Simulation summary

* Ba$_{2}$LaO$_{6}$Ru [No. 2], biaxially strained by +1% in the (100) plane: HSE06 (remark: not the ground state) lattice parameter a 5.987 angstrom, b-axis lattice constant 6.068 angstrom, lattice parameter c 6.100 angstrom, mass per unit volume 6.471 g/cm3, mean nearest-neighbour distance 2.160 angstrom, smallest first-neighbour distance of barium 2.785 angstrom
* As$_{2}$La [No. 14]: PBEsol formation energy per atom -1.1 eV atom⁻¹
* In$_{3}$NbO$_{4}$ [No. 44]: r2SCAN (remark: doubtful) electron effective mass m* 0.47 m_e
* Mg$_{2}$STe [No. 160], +1.5% [1-100]/[0001] shear strain: LDA strain energy per atom 0.205 meV/atom, shear component of the stress tensor 0.161 GPa
* Sr6Ir3ZnCd2 [Cm]: PBEsol D(E) averaged from about 0.4 eV below to about 0.4 eV above E$_{F}$ 0.605 states/eV per atom, Voigt–Reuss–Hill shear modulus 8.09 GPa, polycrystalline Young's modulus (Hill) 21.83 GPa, highest phonon frequency at q = 0 for the cell used in the calculation 218.6 cm-1, mixing enthalpy with respect to R3m Sr$_{2}$IrZn and R3m Sr$_{2}$IrCd -1.379 meV/atom, Voigt-Reuss-Hill Poisson ratio ν$_{VRH}$ 0.350
* Ca$_{2}$MnO$_{6}$Zr [No. 225]: r2SCAN (remark: not the ground state) largest local spin magnetic moment μ$_{spin}$ 2.567 μB
* LiCa2BiO [P4/mmm]: MACE-MPA-0 (machine-learned potential) lowest optical-branch frequency at the BZ center (negative for an imaginary mode) 97.24 cm-1
* Se$_{2}$Te [No. 92]: PBE0-1/3 volume 31 Å^3/atom
* Ag$_{2}$CuPbTe$_{4}$ [No. 121]: SevenNet-l3i5 (machine-learned potential) (remark: without LO-TO splitting) highest phonon wavenumber at q = 0 (without LO–TO splitting) 166 cm-1
* AlRhTaZn [No. 216]: vdW-DF3-opt2 D(E) averaged from about 0.2 eV below to about 0.2 eV above E$_{F}$ 0.567 states/eV per atom, mean Fermi velocity ⟨v$_{F}$⟩ 3.899 10⁵ m/s
* Rb2HfCl4Br2 [I4/m]: r2SCAN formation energy per atom -2.2 eV atom⁻¹
* In2Ga2AsSb3 [Pmm2], +1% biaxial strain in the (100) plane: PBEsol lowest optical-branch frequency at the BZ center (negative for an imaginary mode) 38.15 cm-1
* V5Mg [Cmmm]: PET-MAD-S 1.6 (machine-learned potential) lowest optical-branch frequency at the BZ center (negative for an imaginary mode) 94.45 cm-1
* CuAl3As2Te2 [P-4m2]: BEEF-vdW lowest optical-branch frequency at the BZ center (negative for an imaginary mode) 50.12 cm-1
* MoNW [No. 59]: LAK (remark: doubtful: it includes the strain energy of another functional's geometry) mixing enthalpy with respect to Pmmn Mo$_{2}$N and Pmmn W$_{2}$N 11.43 meV/atom
* Al$_{2}$RuTi [No. 216], under 12 GPa: HSE06 calculated E$_{g}$^dir 1.034 eV